Simulation summary

HSE06-D3(BJ)//r²SCAN+rVV10 with a ωB97M-V cluster correction predicts that the reaction O-WCl4* + SiH4 → O-WHCl3* + SiH3Cl (ligand swap with a co-reactant; following O-H* + WCl5 → O-WCl4* + HCl; the grafted W is bonded to one O and one OH of the surface) on α-cristobalite SiO2(101) surface with a single-silanol density of 4.9 nm⁻² (1.63 nm² supercell) (remark: not checked against measurements) has a precursor-state adsorption energy before reaction (negative = bound) of -0.35 eV, a reaction energy from separated reactants to separated products of 0.09 eV, a reaction energy to the adsorbed product state, referenced to the separated reactants, before desorption of -0.31 eV and an E_des of the gaseous product of 0.40 eV.
HSE06-D3(BJ)//r²SCAN+rVV10 with a CCSD(T) cluster correction gives the etch step (*Si)2(*SiH)SiH + NF2(g) → (*Si)2(*SiH)Si• + NHF2(g) (NF2• taking H) on H/Si(100)-(2×1) with H-Si-Si-H dimers (cell area 1.18 nm²) (remark: not checked against measurements) an adsorption energy of the pre-reaction complex (negative if exothermic) of -0.10 eV, a reaction energy from separated reactants to separated products of 0.13 eV, an E(adsorbed products) − E(separated reactants) of -0.01 eV and a desorption energy of the gas-phase product of 0.14 eV.